Calculated properties

With r²SCAN, we obtain for KNaMgSiS4 (I222) (remark: doubtful: the cell and its end members may not have kept one structure) a formation energy referenced to the I-42m phases of Na2MgSiS4 and K2MgSiS4 of 8.279 meV per atom.